Computed values

We ran ωB97X-D3(BJ) on gaseous BiI2⁺ (singlet, cation of: bismuth diiodide) and found that its Hirshfeld charge on Bi is 0.73 e and its Hirshfeld net atomic charge on each iodine is 0.13 e.
We ran ωB97X-D3(BJ) on gaseous BiF3 (name: bismuth trifluoride) and found that its Hirshfeld charge on Bi is 0.86 e and its Hirshfeld net atomic charge on each fluorine is -0.29 e.
We ran ωB97X-D3(BJ) on gaseous Bi(NH2)2 (name: diamidobismuth) and found that its Hirshfeld charge on Bi is 0.34 e, its Hirshfeld charge on each NH2 ligand is -0.17 e, its Hirshfeld spin on Bi is 0.84 and its Hirshfeld spin on each NH2 group is 0.08.
We ran ωB97X-D3(BJ) on gaseous Bi(SH)2 (name: bis(sulfanyl)bismuth) and found that its Hirshfeld charge on Bi is 0.30 e, its Hirshfeld charge per sulfanyl ligand is -0.15 e, its Hirshfeld spin on Bi is 0.84 and its Hirshfeld spin population on each sulfanyl ligand is 0.08.
We ran ωB97X-D3(BJ) on gaseous Bi(NMe2) (name: (dimethylamido)bismuth) (remark: a ground state's spin is unsure) and found that its Hirshfeld charge on Bi is 0.17 e, its Hirshfeld (stockholder) charge on the dimethylamido moiety is -0.17 e, its Hirshfeld spin on Bi is 1.75 and its Hirshfeld spin density on the NMe2 ligand is 0.24.
When gaseous Bi(OH)3⁻ (doublet, anion of: trihydroxobismuth) is calculated with ωB97X-D3(BJ), the Hirshfeld charge on Bi is 0.23 e, the Hirshfeld charge of the least positive hydroxo (OH) ligand is -0.47 e, the maximum Hirshfeld charge among the hydroxo ligands is -0.34 e, the Hirshfeld spin on Bi is 0.83, the min ρ_spin(OH ligand, Hirshfeld) is 0.04 and the highest hydroxo-ligand spin population (Hirshfeld) is 0.07.
When gaseous Bi(SiH3)3 (name: tris(silyl)bismuth) is calculated with ωB97X-D3(BJ), the Hirshfeld charge on Bi is 0.06 e and the Hirshfeld charge on each silyl ligand is -0.02 e.
When gaseous Bi(vinyl)3⁺ (doublet, cation of: trivinylbismuth) is calculated with ωB97X-D3(BJ), the Hirshfeld charge on Bi is 0.66 e, the least positive Hirshfeld charge on one vinyl ligand is 0.10 e, the most positive Hirshfeld charge on one vinyl ligand is 0.12 e, the Hirshfeld spin on Bi is 0.54, the lowest Hirshfeld spin population on one vinyl ligand is 0.14 and the highest Hirshfeld spin population on one vinyl ligand is 0.15.
When gaseous BiH (name: bismuth monohydride) is calculated with ωB97X-D3(BJ), the Hirshfeld charge on Bi is 0.08 e, the Hirshfeld charge on H is -0.08 e, the Hirshfeld spin on Bi is 1.97 and the Hirshfeld spin on H is 0.03.
We ran ωB97X-D3(BJ) on gaseous BiCl2⁻ (triplet, anion of: bismuth dichloride) and found that its Hirshfeld charge on Bi is 0.05 e, its Hirshfeld net atomic charge on each chlorine is -0.52 e, its Hirshfeld spin on Bi is 1.81 and its integrated spin density on each Cl atom (Hirshfeld partitioning) is 0.10.
We ran ωB97X-D3(BJ) on gaseous Bi(SH)3⁻ (doublet, anion of: tris(sulfanyl)bismuth) and found that its Hirshfeld charge on Bi is 0.18 e, its least positive Hirshfeld charge on one sulfanyl ligand is -0.47 e, its most positive Hirshfeld charge on one sulfanyl ligand is -0.26 e, its Hirshfeld spin on Bi is 0.78, its lowest Hirshfeld spin population on one sulfanyl ligand is 0.06 and its highest Hirshfeld spin population on one sulfanyl ligand is 0.08.
When gaseous BiF5⁻ (doublet, anion of: bismuth pentafluoride) is calculated with ωB97X-D3(BJ), the Hirshfeld charge on Bi is 0.71 e, the lowest net atomic charge on F from Hirshfeld population analysis is -0.35 e, the maximum Hirshfeld atomic charge q_max(F) is -0.34 e, the Hirshfeld spin on Bi is 0.24, the min. Hirshfeld spin on one F atom is 0.14 and the maximum Hirshfeld atomic spin population for F is 0.16.